Compound & Symmetry & Case & Method & Remark & Result & measured \\
\hline
monoclinic ordered Ga$_{0.4}$Al$_{0.6}$ & C2/m & substitutional Li impurity at the Ga site (LiGa), on 1 of 16 sublattice sites & PET-MAD-S 1.6 (machine-learned potential) & - & substitutional energy -0.71 eV & - \\
rhombohedral tetraaluminium tricarbide & - & (11-20) face, thickness t = 8.3 Å & PBE+D3(BJ) & doubtful: it includes the strain energy of another functional's geometry & specific surface energy 2.27 J m⁻² & - \\
HgSO4 & - & sheet & PBE & - & lattice parameter a 5.263 angstrom; cell parameter along the b axis 6.403 angstrom; thickness between the outermost atoms 3.752 angstrom & - \\
beta-bismuth(I) iodide & - & substitutional S impurity at the I site (SI) (site 2 of 2), on 1 of 12 sublattice sites & r²SCAN+D3(BJ) & doubtful & cell spin magnetic moment 0.000 μB; max. atomic spin moment m$_{s}$ 0.000 μB & - \\
Nb2CP & P63/mmc & Sc substituting for Nb, 1 in 16 & rSCAN & - & density of states N(E) averaged over approximately E$_{F}$ ± 0.4 eV 0.296 states/eV per atom & - \\
rhombohedral Zr$_{2}$CSe & R-3m & (11-20) face, thickness t = 5.2 Å & PBEsol & - & specific surface energy 2.02 J m⁻² & - \\
HgZnO2 & P3m1 & (11-20) surface, 8.3 Å film & PBEsol & - & specific surface energy 0.37 J m⁻² & - \\
alpha-caesium chloride & Pm-3m & (110) face, thickness t = 5.7 Å & PBEsol & - & EA 1.02 eV & - \\
rhombohedral ordered PdSe$_{1.25}$S$_{0.75}$ & R3 & - & SevenNet-0 (machine-learned potential) & - & elastic Debye temperature θ$_{D}$ 128.0 K & - \\
dhcp aluminium & - & (0001) face, thickness t = 16.2 Å & PBE+D3 & - & density of states N(E) averaged over approximately E$_{F}$ ± 0.2 eV 0.467 states/eV per atom & - \\
baddeleyite-type TiO2 & P21/c & (100) surface, 14.1 Å film & rev-vdW-DF2 & - & E$_{vac}$ − E$_{VBM}$ 7.82 eV & TiO2 (phase not stated): ionisation energy 7.3 eV \\
rock-salt TiN & Fm-3m & - & RPBE & - & density of states N(E) averaged over approximately E$_{F}$ ± 0.2 eV 0.425 states/eV per atom; mean magnitude of the group velocity on the Fermi surface 7.028 10⁵ m/s & - \\
rhombohedral PbHfNP & R3m & - & PBE+D3(BJ) & - & lattice parameter a 3.505 angstrom; c lattice constant 20.78 angstrom; ρ 9.702 g/cm^3; nearest-neighbor distance averaged over all atoms 2.442 angstrom; mean spacing of neighbouring layers 6.928 angstrom & - \\
Ni3Sn2Sb2 & C2/m & (001) surface, 10.2 Å film & LDA & - & workfunction 4.59 eV & - \\
cubic Ta$_{12}$GaGe$_{3}$ & Fm-3 & - & MACE-MPA-0 (machine-learned potential) & - & bulk modulus B$_{0}$ 177 GPa & - \\
elemental phosphorus & - & nanosheet, biaxially strained in-plane by +0.8% & PBE+D3 & - & EA 4.07 eV & - \\